Relaxed structures from a DFT study of randomly placed Ir atoms on Ni sites in NiSi (Pnma); 3.1 per 100 lattice sites, or 6% of the Ni sites

They can include metastable forms, forms that only their symmetry keeps from distorting, and reference structures, such as a clean host or a free molecule. Many lattices were held, and may come from another functional. Learned potentials proposed many of the starting structures, and made any amorphous part.

A periodic cell (6 Ir, 90 Ni and 96 Si atoms), relaxed in PBEsol with the lattice free:
192
Lattice="-0.0019 6.6022 -11.265 -10.3381 -6.6015 -5.6338 -10.3365 6.6019 5.6306" pbc="T T T"
Ni -10.427 -0.83 -15.202
Si -12.001 0.836 -14.552
Si -8.692 2.504 -13.654
Si -13.858 2.473 -13.645
Ni -10.344 0.823 -13.03
Ni -15.463 4.111 -13.037
Ni -10.306 4.115 -13.045
Ir -5.132 4.127 -13.025
Ir -7.731 0.728 -12.379
Ni -7.75 4.2 -12.366
Ni -12.884 0.844 -12.328
Ni -12.889 4.123 -12.348
Si -16.422 5.775 -11.767
Si -11.306 -0.82 -11.718
Si -6.051 2.411 -11.716
Si -11.296 2.484 -11.732
Si -11.284 5.772 -11.744
Si -6.093 5.823 -11.675
Si -9.451 4.137 -10.856
Si -9.464 -2.472 -10.751
Si -14.551 0.832 -10.798
Si -9.476 0.811 -10.778
Si -14.562 4.123 -10.823
Si -4.203 4.132 -10.751
Ni -18.134 5.758 -10.286
Ni -12.969 -0.817 -10.182
Ni -12.964 2.487 -10.201
Ni -12.967 5.772 -10.221
Ni -7.809 5.775 -10.218
Ni -2.625 5.785 -10.205
Ni -7.798 -0.854 -10.129
Ir -7.781 2.52 -10.144
Ni -15.535 5.775 -9.552
Ni -10.39 -4.133 -9.496
Ni -10.416 -0.82 -9.487
Ni -15.538 2.477 -9.514
Ni -10.419 2.494 -9.494
Ni -5.167 2.458 -9.481
Ni -10.401 5.759 -9.533
Ni -5.195 5.795 -9.493
Si -17.124 4.141 -8.965
Si -17.14 7.405 -8.995
Si -6.81 7.431 -8.959
Si -12.007 -2.481 -8.898
Si -12.007 0.843 -8.895
Si -12.006 4.133 -8.904
Si -1.666 4.132 -8.905
Si -11.982 7.42 -8.934
Si -6.82 0.772 -8.843
Si -6.791 4.204 -8.844
Si -19.085 5.751 -8.157
Si -13.851 -0.818 -7.969
Si -8.707 -0.83 -7.982
Si -13.858 2.48 -7.986
Si -3.505 2.469 -7.969
Si -8.717 5.731 -8.046
Si -13.844 5.768 -8.014
Si -3.495 5.788 -7.985
Si -13.823 9.046 -8.041
Si -8.702 9.13 -8.039
Si -8.709 2.489 -7.905
Ni -10.307 -2.481 -7.391
Ni -15.465 0.84 -7.373
Ni -10.317 0.831 -7.38
Ni -5.104 0.8 -7.381
Ni -15.43 4.133 -7.389
Ni -10.321 4.136 -7.38
Ni -5.096 4.159 -7.368
Ni -15.421 7.38 -7.417
Ni -10.334 7.424 -7.394
Ni -5.096 7.423 -7.396
Ni -10.31 10.722 -7.405
Ni -12.888 -2.479 -6.693
Ni -7.719 -2.472 -6.687
Ni -12.892 0.835 -6.687
Ni -7.723 0.781 -6.685
Ni -12.893 4.128 -6.691
Ni -2.535 4.125 -6.687
Ir -18.063 4.179 -6.702
Ni -7.709 4.184 -6.684
Ni -12.871 7.428 -6.707
Ir -7.733 7.423 -6.706
Ni -12.853 10.719 -6.707
Ni -7.707 10.742 -6.71
Si -6.059 2.479 -6.151
Si -11.277 -4.129 -6.099
Si -11.293 -0.83 -6.106
Si -6.096 -0.832 -6.081
Si -16.428 2.471 -6.066
Si -11.294 2.483 -6.094
Si -11.296 5.78 -6.087
Si -11.286 9.08 -6.091
Si -6.069 9.089 -6.074
Si -11.288 12.378 -6.122
Si -16.346 5.772 -6.009
Si -6.056 5.777 -6.034
Si -9.412 -5.778 -5.195
Si -14.573 -2.474 -5.17
Si -9.425 -2.478 -5.191
Si -14.566 0.827 -5.159
Si -9.45 0.813 -5.186
Si -4.224 0.821 -5.184
Si -4.214 4.134 -5.154
Si -9.449 4.158 -5.187
Si -14.526 7.422 -5.158
Si -9.415 10.71 -5.202
Si -14.541 4.115 -5.146
Si -9.465 7.43 -5.127
Ni -12.97 -4.128 -4.585
Ni -7.807 -4.129 -4.61
Ni -12.967 -0.826 -4.571
Ni -7.82 -0.838 -4.594
Ni -12.955 2.468 -4.559
Ni -2.636 2.468 -4.566
Ni -12.965 9.078 -4.558
Ni -7.789 9.1 -4.555
Ni -18.128 2.455 -4.536
Ir -7.777 2.491 -4.548
Ni -12.951 5.777 -4.547
Ni -7.798 5.773 -4.527
Ni -10.384 -4.13 -3.897
Ni -15.548 -0.823 -3.874
Ni -10.4 -0.832 -3.892
Ni -5.201 -0.8 -3.908
Ni -15.537 2.478 -3.865
Ni -10.406 2.484 -3.866
Ni -5.176 2.469 -3.882
Ni -10.397 5.773 -3.857
Ni -5.191 5.793 -3.852
Ni -10.391 9.093 -3.872
Ni -15.515 5.775 -3.85
Si -11.999 -2.485 -3.29
Si -6.869 -2.48 -3.333
Si -17.156 0.823 -3.273
Si -11.987 0.821 -3.276
Si -1.648 0.827 -3.279
Si -17.155 4.115 -3.253
Si -11.989 4.12 -3.26
Si -11.988 7.436 -3.257
Si -6.814 7.438 -3.262
Si -6.815 0.765 -3.241
Si -6.797 4.183 -3.214
Si -13.853 -0.826 -2.364
Si -8.714 -0.807 -2.391
Si -3.473 -0.804 -2.393
Si -19.025 2.475 -2.352
Si -3.517 2.477 -2.355
Si -8.695 5.777 -2.351
Si -8.682 9.037 -2.379
Si -13.846 2.482 -2.35
Si -8.696 2.479 -2.288
Si -13.827 5.77 -2.338
Ni -15.459 0.832 -1.772
Ni -10.302 0.824 -1.754
Ni -5.117 0.834 -1.753
Ni -15.458 4.131 -1.756
Ni -10.339 10.731 -1.752
Ni -10.29 4.128 -1.747
Ni -5.115 4.129 -1.736
Ni -10.29 7.44 -1.744
Ni -18.05 0.815 -1.076
Ni -12.875 0.824 -1.076
Ni -7.721 0.792 -1.051
Ni -2.539 0.831 -1.07
Ni -12.869 4.125 -1.054
Ni -12.863 7.425 -1.051
Ni -7.706 4.158 -1.032
Ni -7.703 7.392 -1.044
Si -16.439 2.477 -0.482
Si -11.266 2.475 -0.469
Si -6.111 2.475 -0.479
Si -11.256 5.781 -0.46
Si -6.084 5.782 -0.442
Si -11.279 9.075 -0.445
Si -14.561 0.819 0.426
Si -9.41 0.814 0.464
Si -4.223 0.827 0.452
Si -14.565 4.124 0.456
Si -9.409 4.14 0.459
Si -9.399 7.436 0.463
Ni -12.954 2.469 1.038
Ni -7.795 2.483 1.035
Ni -12.945 5.777 1.05
Ni -7.789 5.778 1.068
Ni -15.545 2.439 1.702
Ni -10.378 2.478 1.728
Ni -5.212 2.474 1.737
Ni -10.371 5.787 1.75
Si -11.976 4.121 2.327
Si -6.817 4.12 2.347
Si -8.689 5.775 3.267
Ni -10.295 7.429 3.867

A periodic cell (6 Ir, 90 Ni and 96 Si atoms), relaxed in PBEsol with the lattice free:
192
Lattice="-0.0022 -0.0004 -11.1989 -10.2999 -9.9883 -0.0023 -10.2975 9.9859 -0.0017" pbc="T T T"
Si -14.548 -5.86 -10.757
Si -14.583 -2.505 -10.771
Si -9.358 -5.83 -10.676
Si -9.335 -2.492 -10.739
Si -4.224 -2.499 -10.734
Si -19.73 0.828 -10.657
Si -9.351 0.841 -10.736
Si -4.242 0.821 -10.738
Si -14.529 0.867 -10.735
Si -14.516 4.175 -10.732
Si -9.376 4.161 -10.736
Si -9.383 7.481 -10.715
Ni -7.768 -7.443 -10.1
Ir -12.906 -4.162 -10.129
Ni -7.764 -4.16 -10.13
Ni -18.067 -0.867 -10.111
Ir -12.894 -0.832 -10.125
Ni -7.763 -0.828 -10.144
Ni -2.64 -0.831 -10.138
Ni -12.906 2.542 -10.15
Ni -7.767 2.501 -10.144
Ni -2.651 2.452 -10.127
Ni -12.92 5.815 -10.145
Ni -7.776 5.803 -10.146
Ni -5.192 -4.152 -9.455
Ni -10.292 -0.831 -9.454
Ni -5.201 -0.84 -9.459
Ni -10.329 2.497 -9.458
Ni -5.206 2.491 -9.456
Ni -10.353 5.821 -9.457
Ni -10.363 -7.491 -9.414
Ni -15.524 -4.182 -9.443
Ni -10.299 -4.141 -9.431
Ni -15.513 -0.833 -9.44
Ni -15.48 2.513 -9.443
Ni -10.364 9.129 -9.44
Si -17.096 -2.523 -8.87
Si -6.798 -2.494 -8.859
Si -17.095 0.84 -8.882
Si -6.796 0.832 -8.866
Si -11.935 4.168 -8.861
Si -6.798 4.153 -8.859
Si -11.97 7.481 -8.874
Si -11.949 -5.889 -8.827
Si -6.788 -5.809 -8.848
Si -11.908 -2.495 -8.756
Si -1.67 0.813 -8.848
Si -11.924 0.898 -8.833
Si -8.664 5.807 -7.953
Si -8.652 -7.481 -7.927
Si -13.814 -4.179 -7.874
Si -8.641 -4.154 -7.913
Si -18.957 -0.85 -7.928
Si -13.816 -0.837 -7.858
Si -8.639 -0.826 -7.926
Si -3.521 -0.835 -7.931
Si -13.783 2.511 -7.946
Si -8.647 2.497 -7.933
Si -3.524 2.491 -7.925
Si -13.803 5.825 -7.94
Ni -10.271 -9.165 -7.36
Ni -15.397 -2.537 -7.361
Ni -15.389 0.862 -7.374
Ni -15.391 4.171 -7.352
Ni -10.281 7.478 -7.365
Ni -10.256 -5.832 -7.338
Ni -10.22 -2.488 -7.313
Ni -5.108 -2.495 -7.343
Ni -10.239 0.844 -7.335
Ni -5.116 0.831 -7.341
Ni -10.254 4.158 -7.344
Ni -5.115 4.15 -7.33
Ni -7.674 -5.817 -6.656
Ni -7.676 0.835 -6.656
Ni -2.554 0.825 -6.657
Ni -17.979 0.856 -6.697
Ni -12.807 0.861 -6.652
Ni -12.824 4.161 -6.662
Ni -7.688 4.161 -6.66
Ni -7.691 7.431 -6.698
Ni -12.846 7.484 -6.668
Ni -12.836 -5.848 -6.637
Ni -12.813 -2.508 -6.615
Ni -7.664 -2.49 -6.649
Si -16.354 -0.841 -6.178
Si -11.24 -7.507 -6.078
Si -11.22 -4.168 -6.07
Si -6.067 -4.159 -6.074
Si -11.213 -0.818 -6.067
Si -6.075 -0.831 -6.067
Si -0.958 -0.838 -6.092
Si -16.365 2.506 -6.091
Si -11.212 2.506 -6.057
Si -6.089 2.493 -6.066
Si -11.244 5.818 -6.079
Si -6.086 5.813 -6.059
Si -14.516 -2.568 -5.163
Si -19.7 0.842 -5.182
Si -14.495 0.903 -5.18
Si -14.513 4.169 -5.152
Si -9.427 7.448 -5.189
Si -14.53 -5.844 -5.131
Si -9.375 -5.818 -5.146
Si -9.355 -2.485 -5.13
Si -4.217 -2.495 -5.136
Si -9.36 0.839 -5.132
Si -4.234 0.822 -5.136
Si -9.373 4.159 -5.139
Ni -7.762 -7.451 -4.586
Ni -12.92 -4.162 -4.559
Ni -7.749 -4.164 -4.558
Ir -18.11 -0.865 -4.577
Ni -12.903 2.511 -4.55
Ni -2.64 2.468 -4.563
Ni -12.861 -0.824 -4.547
Ni -7.757 -0.829 -4.546
Ni -2.622 -0.835 -4.547
Ni -7.768 2.501 -4.541
Ni -12.918 5.821 -4.547
Ni -7.785 5.804 -4.548
Ni -10.356 -7.521 -3.905
Ni -15.506 -4.201 -3.853
Ni -5.18 -4.162 -3.868
Ni -10.332 -4.136 -3.888
Ir -15.426 -0.827 -3.884
Ni -10.333 -0.82 -3.858
Ni -5.193 -0.834 -3.859
Ni -15.486 2.53 -3.872
Ni -10.332 2.503 -3.854
Ni -5.209 2.487 -3.86
Ni -10.357 5.818 -3.863
Ni -10.397 9.143 -3.872
Si -12.001 -5.841 -3.328
Si -6.776 -5.815 -3.278
Si -11.933 -2.503 -3.274
Si -6.776 -2.497 -3.285
Si -6.795 0.832 -3.272
Si -1.656 0.827 -3.267
Si -17.096 0.885 -3.284
Si -11.927 0.85 -3.268
Si -11.944 4.162 -3.264
Si -6.806 4.154 -3.262
Si -11.95 7.485 -3.268
Si -17.117 -2.57 -3.213
Si -8.632 -7.457 -2.422
Si -8.616 -4.143 -2.373
Si -13.802 2.517 -2.352
Si -3.522 2.469 -2.354
Si -13.807 -4.166 -2.348
Si -18.998 -0.885 -2.321
Si -13.742 -0.818 -2.286
Si -8.63 -0.82 -2.348
Si -3.509 -0.837 -2.337
Si -8.648 2.504 -2.336
Si -13.804 5.825 -2.339
Si -8.68 5.814 -2.336
Ni -10.212 -2.462 -1.775
Ni -10.229 0.85 -1.752
Ni -10.307 -9.168 -1.73
Ir -10.272 -5.844 -1.744
Ni -15.424 -2.536 -1.725
Ni -5.106 -2.496 -1.745
Ni -5.117 0.824 -1.746
Ni -15.378 0.876 -1.717
Ni -15.403 4.17 -1.742
Ni -10.261 4.157 -1.742
Ni -5.112 4.15 -1.75
Ni -10.276 7.485 -1.729
Ni -12.879 -5.871 -1.099
Ni -12.82 -2.509 -1.106
Ni -7.661 -2.5 -1.074
Ni -7.671 0.838 -1.064
Ni -2.545 0.824 -1.057
Ni -12.823 0.891 -1.076
Ni -12.828 4.167 -1.065
Ni -7.692 4.161 -1.061
Ni -12.84 7.483 -1.058
Ni -7.647 -5.806 -1.047
Ir -18.009 0.851 -1.037
Ni -7.707 7.444 -1.031
Si -6.078 -4.154 -0.459
Si -11.165 -4.086 -0.472
Si -16.375 -0.853 -0.463
Si -11.168 -0.819 -0.514
Si -6.082 -0.836 -0.468
Si -0.952 -0.843 -0.453
Si -11.215 2.5 -0.464
Si -6.087 2.491 -0.472
Si -11.233 5.82 -0.463
Si -6.094 5.798 -0.462
Si -11.257 -7.54 -0.406
Si -16.349 2.539 -0.422

A periodic cell (6 Ir, 90 Ni and 96 Si atoms), relaxed in PBEsol with the lattice free:
192
Lattice="5.1788 -0.0002 -11.2383 10.3566 6.5879 5.6187 5.18 -13.1788 0.0005" pbc="T T T"
Si 6.115 -2.479 -10.786
Ni 7.703 -7.386 -10.181
Ni 7.716 -4.124 -10.189
Ni 7.721 -0.836 -10.186
Ni 10.322 -10.75 -9.499
Ni 10.32 -7.354 -9.495
Ni 10.309 -4.122 -9.492
Ni 5.166 -0.826 -9.49
Si 8.654 -9.051 -8.953
Si 13.894 -9.062 -8.911
Si 8.685 -5.754 -8.876
Si 8.694 -2.483 -8.888
Si 8.711 0.808 -8.891
Si 12.044 -10.737 -8.012
Si 6.824 -7.398 -7.974
Si 12.052 -7.38 -7.996
Si 6.817 -4.122 -7.997
Si 12.022 -4.106 -8
Si 6.836 -0.834 -7.976
Si 12.011 -0.836 -7.981
Ni 15.576 -9.08 -7.383
Ir 10.374 -9.05 -7.365
Ni 10.398 -5.727 -7.383
Ni 15.581 -5.743 -7.395
Ni 5.211 -2.48 -7.373
Ni 10.408 -2.498 -7.389
Ni 5.225 0.802 -7.369
Ni 10.412 0.821 -7.372
Ni 13.006 -9.094 -6.716
Ni 7.774 -9.047 -6.683
Ni 7.791 -5.746 -6.685
Ni 12.991 -5.719 -6.716
Ni 7.799 -2.511 -6.713
Ni 12.991 -2.471 -6.686
Ni 7.811 0.837 -6.711
Ni 12.989 0.791 -6.661
Ni 12.993 4.1 -6.687
Si 14.632 -7.411 -6.152
Si 9.416 -4.11 -6.071
Si 14.603 -4.105 -6.081
Si 4.222 -0.833 -6.094
Si 9.47 -0.84 -6.13
Si 14.603 -0.838 -6.061
Si 9.416 2.458 -6.077
Si 14.595 2.464 -6.091
Si 14.65 5.77 -6.119
Si 9.408 -10.757 -6.034
Si 9.405 -7.335 -6.049
Si 6.106 -5.754 -5.176
Si 11.272 -5.73 -5.198
Si 16.43 -5.739 -5.205
Si 6.076 -2.502 -5.195
Si 11.298 -2.48 -5.177
Si 16.468 -2.464 -5.166
Si 6.085 0.833 -5.186
Si 11.291 0.811 -5.158
Si 16.454 0.824 -5.169
Si 11.266 4.09 -5.189
Si 11.28 -9.081 -5.12
Si 6.123 -9.044 -5.147
Ni 7.727 -10.709 -4.554
Ni 7.735 -7.38 -4.556
Ni 7.719 -4.133 -4.562
Ni 12.911 -4.093 -4.562
Ni 18.058 -4.125 -4.567
Ni 2.555 -0.832 -4.559
Ir 7.741 -0.837 -4.553
Ni 12.9 -0.837 -4.559
Ni 12.906 2.438 -4.569
Ni 7.72 2.455 -4.556
Ir 12.926 -7.402 -4.548
Ir 18.092 -7.401 -4.547
Ni 5.138 -7.367 -3.891
Ni 15.498 -7.409 -3.861
Ni 5.134 -4.126 -3.869
Ni 10.33 -4.109 -3.865
Ni 15.49 -4.11 -3.871
Ni 5.107 -0.841 -3.867
Ni 10.348 -0.846 -3.867
Ni 15.488 -0.824 -3.866
Ni 10.322 2.463 -3.868
Ni 15.483 2.469 -3.882
Ni 10.322 -10.723 -3.844
Ni 10.298 -7.379 -3.842
Si 8.72 -9.049 -3.29
Si 3.52 -2.486 -3.264
Si 13.888 -2.466 -3.253
Si 3.526 0.81 -3.266
Si 13.878 0.81 -3.269
Si 13.896 -9.114 -3.215
Si 8.714 -5.742 -3.247
Si 13.899 -5.702 -3.211
Si 19.055 -5.71 -3.203
Si 8.713 -2.535 -3.209
Si 8.714 0.86 -3.213
Si 13.876 4.058 -3.23
Si 6.879 -10.718 -2.376
Si 6.866 -7.378 -2.374
Si 6.834 -4.114 -2.355
Si 1.665 -0.834 -2.359
Si 12.02 -0.841 -2.354
Si 12.019 2.458 -2.357
Si 11.999 -7.396 -2.287
Si 17.174 -7.411 -2.29
Si 12.026 -4.113 -2.35
Si 17.179 -4.12 -2.348
Si 6.806 -0.844 -2.305
Si 6.834 2.464 -2.327
Ni 5.225 -5.737 -1.755
Ni 10.424 0.801 -1.752
Ni 15.569 0.823 -1.757
Ir 5.206 -9.052 -1.735
Ni 10.389 -9.06 -1.75
Ni 15.584 -5.755 -1.725
Ni 10.407 -5.743 -1.734
Ni 5.21 -2.494 -1.745
Ni 10.415 -2.487 -1.739
Ni 15.587 -2.466 -1.748
Ni 5.211 0.816 -1.75
Ni 10.419 4.116 -1.736
Ni 7.836 -9.051 -1.06
Ni 12.991 -9.039 -1.061
Ni 7.813 -5.749 -1.054
Ni 2.63 -2.485 -1.061
Ni 12.999 -2.471 -1.051
Ni 2.634 0.817 -1.066
Ni 7.806 0.782 -1.063
Ni 12.994 0.809 -1.065
Ni 18.157 -5.754 -1.03
Ni 12.994 -5.74 -1.033
Ni 7.804 -2.485 -1.037
Ni 12.982 4.094 -1.041
Si 9.417 -10.709 -0.472
Si 9.422 -7.401 -0.465
Si 14.603 -7.412 -0.455
Si 4.23 -0.839 -0.465
Si 9.425 -0.837 -0.46
Si 14.611 -0.823 -0.45
Si 9.481 2.456 -0.488
Si 14.589 2.456 -0.452
Si 4.237 -7.345 -0.409
Si 4.238 -4.126 -0.448
Si 9.428 -4.114 -0.438
Si 14.618 -4.105 -0.436
Si 6.131 -12.36 0.448
Si 11.26 -9.043 0.441
Si 6.12 -5.75 0.448
Si 6.073 0.793 0.434
Si 6.138 -9.053 0.52
Si 11.287 -5.757 0.467
Si 16.47 -5.769 0.47
Si 6.099 -2.482 0.456
Si 11.296 -2.469 0.451
Si 11.295 0.813 0.451
Si 11.297 4.114 0.472
Ni 7.744 -10.719 1.045
Ni 7.739 -7.398 1.049
Ni 12.899 -4.127 1.049
Ni 12.902 -0.807 1.048
Ni 12.904 -7.39 1.055
Ni 7.725 -4.105 1.053
Ni 7.722 -0.852 1.055
Ir 7.741 2.457 1.074
Ni 12.896 2.457 1.06
Ni 10.32 -7.407 1.747
Ni 15.501 -7.415 1.749
Ni 15.504 -4.137 1.732
Ni 5.133 -0.841 1.746
Ni 10.321 -0.831 1.746
Ni 10.317 -4.104 1.753
Ni 5.113 2.46 1.755
Ni 10.345 2.459 1.761
Si 8.707 -5.748 2.336
Si 13.84 -2.467 2.298
Si 13.884 -5.758 2.351
Si 8.709 -2.471 2.355
Si 8.713 0.751 2.397
Si 13.872 0.826 2.363
Si 8.709 4.172 2.393
Si 12.01 -7.415 3.265
Si 12.014 -4.107 3.251
Si 12.011 -0.817 3.259
Si 6.824 2.458 3.318
Si 12.013 2.46 3.266
Ni 15.599 -5.772 3.849
Ni 10.406 -2.466 3.865
Ni 10.4 0.808 3.879
Ni 10.415 4.109 3.866
Ni 12.985 -5.733 4.523
Ni 12.957 -2.463 4.557
Ni 12.98 0.822 4.562
Si 14.596 -4.179 5.205
